DFT results

α-cristobalite SiO2(101) with OSiMe3 and OH coverages of 2.4 and 2.4 nm⁻², C atom (in CO2; bonded to 2 O, and to C of the surface) of reacted CO2 (turned into C2H3O2 (with CH3 from the slab, on Si)), coverage 0.61 per nm² | r2SCAN ΔSCF on r2SCAN+rVV10 geometries (remark: not checked against measurements; one of several forms of this termination; other products may be lower; less sure, as electrons probably drifted into a level that the hole pulls down) | C 1s core-level shift with respect to C bound to 2 O atoms in gaseous CO2 -3.53 eV | final-state relaxation contribution to the C 1s chemical shift from carbon bonded to 2 oxygen atoms in the free CO2 molecule -2.32 eV
CH2 on fluorinated monoclinic HfO2(-111) with 18.3 F/nm², coverage 0.76 per nm², intact | HSE06-D3//r2SCAN+rVV10 (remark: not checked against measurements; the surface is metastable, as it has a lower form; a bond of the surface opens) | adsorption energy (negative if bound) -2.15 eV
a-InGaZnO4 (low density, 5.53 g/cc), 9 non-hydroxyl O atoms (those within 4 Å of the defect) at interstitial H (charge +1; as a hydroxyl; nearest metals Zn at 2.4 Å, Zn at 2.5 Å, Zn at 2.7 Å, In at 3.1 Å and Ga at 3.4 Å) | DFT (r2SCAN) (remark: not checked against measurements; a learned potential made the glass; includes a lasting rearrangement of the glass; without the cell's charged background, about 0.2 eV higher per unit of positive charge) | mean O 1s binding energy shift in the initial-state approximation, relative to the same atoms without the defect 0.04 eV
Si(001)-(2×1) with all other surface sites capped by H, reaction SiHCl3(g) → SiCl3* + H* (dissociative adsorption) at the two atoms of one dimer (bare Si and bare Si), 2.36 nm² cell | transition-state theory on HSE06-D3(BJ)//r2SCAN+rVV10 (remark: r2SCAN+rVV10 missed its lab check on barriers) | log10 k (s⁻¹) for barrier crossing from the adsorbed state, 800 °C 10.6 | log10 k (s⁻¹) for barrier crossing from the adsorbed state, 1000 °C 10.8
clean Ru(0001), reaction WCl5 → WCl4* + Cl* (dissociative adsorption), 1.01 nm² cell | r2SCAN+rVV10 | ΔZPE‡ (transition state minus adsorbed state) -0.01 eV | zero-point vibrational energy (ZPVE) correction to the TS energy, relative to the separated reactants 0.01 eV | ΔZPE_ads before reaction 0.03 eV